Calculated properties

When a (112̄0) slab of lithium tin nitride (Li₂SnN₂) (space group P3̄m1) (film thickness 9.8 Å) is calculated with MACE-MPA-0 (machine-learned potential), the surface energy σ is 1.21 J/m².

We ran SevenNet-0 (machine-learned potential) on a (100) slab of In₃PAs₂ (space group Imm2) (film thickness 4.3 Å) and found that its surface energy σ is 0.39 J/m².

We ran r2SCAN+rVV10 on a (001) slab of B1 AgCl (film thickness 10.9 Å) (remark: doubtful: it includes the strain energy of another functional's geometry) and found that its surface energy σ is 0.37 J/m².

When a (010) slab of iridium nickel germanide (IrNiGe₂) (space group P2₁/m) (film thickness 7.2 Å) is calculated with DFT-PBEsol, the surface energy σ is 1.82 J/m².

We ran DFT-PBE on the (110) surface of SrMg (space group Pm-3m) (8.9 Å film) and found that its surface energy σ is 0.50 J/m².

We ran DFT-PBEsol on a (110) slab of ordered Ga₀.₅Al₀.₅N (space group P4/mmm) (film thickness 10.3 Å) and found that its surface energy σ is 1.22 J/m².

When the (010) surface of SnGeTe2 (space group Cm) (4.3 Å film) is calculated with DFT (LDA), the surface energy σ is 0.34 J/m².

We ran SCAN on a (112̄0) slab of CuPt-ordered GaP₀.₅As₀.₅ (film thickness 3.9 Å) (remark: doubtful: it includes the strain energy of another functional's geometry) and found that its surface energy σ is 0.63 J/m².

We ran DFT-PBE on a (110) slab of Ti-Re-Ru compound Ti₂ReRu (space group Fm3̄m) (film thickness 8.8 Å) and found that its surface energy σ is 2.67 J/m².

We ran WC on a (111) slab of L12 ScAl₃ (space group Pm3̄m) (film thickness 14.1 Å) (remark: doubtful: it includes the strain energy of another functional's geometry) and found that its surface energy σ is 1.35 J/m².

When a (010) slab of Ti-Mo compound TiMo (space group Cmmm) (film thickness 13.9 Å) is calculated with DFT (LDA) (remark: doubtful: it includes the strain energy of another functional's geometry), the surface energy σ is 2.49 J/m².

We ran DFT (LDA) on a (001) slab of wolframite-type InNbO₄ (film thickness 10.3 Å) and found that its surface energy σ is 1.59 J/m².

We ran MEAM (force field) on a (001) slab of Co (space group Fm3̄m) (film thickness 10.4 Å) and found that its surface energy σ is 2.28 J/m². In the lab, Co (Fm-3m) shows a mean surface energy of 2.282 J/m² (high temperature, near melting point).

We ran DFT (LDA) on a (101̄0) slab of silver lithium chloride (AgLiCl₂) (space group R3̄m) (film thickness 7.5 Å) (remark: doubtful: it includes the strain energy of another functional's geometry) and found that its surface energy σ is 0.35 J/m².

When a (100) slab of ordered HgS₀.₄Se₀.₄Te₀.₂ (space group Imm2) (film thickness 6.5 Å) is calculated with DFT-PBE (remark: doubtful: it includes the strain energy of another functional's geometry), the surface energy σ is 0.15 J/m².

We ran DFT (LDA) on a (001) slab of Ni-Sn compound Ni₃Sn₄ (space group C2/m) (film thickness 5.0 Å) and found that its surface energy σ is 1.09 J/m².

We ran DFT-PBEsol on the (001) surface of Li2AgSn2 (space group I41/amd) (5.0 Å film) and found that its surface energy σ is 0.96 J/m².

We ran PET-MAD-S 1.6 (machine-learned potential) on a (112̄0) slab of ordered YSc₀.₅In₀.₅N₂ (space group R3m) (film thickness 8.4 Å) and found that its surface energy σ is 2.30 J/m².

We ran DFT (LDA) on a (001) slab of NaCl-type LuBi (film thickness 15.3 Å) (remark: doubtful: it includes the strain energy of another functional's geometry) and found that its surface energy σ is 0.69 J/m².

We ran DFT (LDA) on a (100) slab of Ga₃As₂P (space group I4̄m2) (film thickness 10.0 Å) (remark: doubtful: it includes the strain energy of another functional's geometry) and found that its surface energy σ is 0.86 J/m².

When a (112̄0) slab of ordered Ga₀.₅Al₀.₅Sb (space group R3m) (film thickness 6.6 Å) is calculated with PBE+D3(BJ) (remark: doubtful: it includes the strain energy of another functional's geometry), the surface energy σ is 0.71 J/m².

We ran MACE-MPA-0+D3(BJ) (machine-learned potential) on a (101̄0) slab of gallium scandium aluminum nitride (Ga₃ScAl₂N₆) (space group P31m) (film thickness 9.7 Å) and found that its surface energy σ is 2.20 J/m².

When a (110) slab of β-LiPb (space group Pm3̄m) (film thickness 9.9 Å) is calculated with DFT-PBE, the surface energy σ is 0.46 J/m².

We ran DFT-r2SCAN on a (101̄0) slab of gold copper antimonide (AuCuSb₂) (space group P3̄m1) (film thickness 11.1 Å) (remark: doubtful: it includes the strain energy of another functional's geometry) and found that its surface energy σ is 0.33 J/m².